Simulation summary

Calculations on a complex of a nitrogen dopant on an oxygen site and a nitrogen dopant on an oxygen site (N_O–N_O) in wurtzite ZnO in P6_3mc, No. 186 (charge +1, spin 1/2, about C1 symmetry, nucleus: Zn with 2 O at 1.98 to 2.00 Å, 1 N at 2.10 Å and 1 Zn at 2.57 Å, 2.81 Å from the atom with the most spin) with PBEsol on HSE06 geometries (remark: this charge is never the stable one) yield an eQV_zz/h (⁶⁷Zn) of 21.4 MHz and a site spin magnetisation (Voronoi-cell integration) of 0.039 electrons.